## clean (110) facet of Mo, reaction SiH3(NiPr2) → SiH2(NiPr2)* + H* (SiH3(NiPr2) = (diisopropylamino)silane) at a full inhibitor layer of aniline (bound by aniline → C6H6N* + ½ H2; 2.6 per nm²), less one molecule per cell,, surface cell area 1.54 nm², p = 10 Pa
transition-state theory on rev-vdW-DF2//r²SCAN+rVV10 results
remark: not checked against measurements; from a constrained structure, not a true saddle; other bonds change too; the true top may be higher; with estimated vibrations
log10 of the reverse rate constant in s⁻¹ (250 °C): 4.6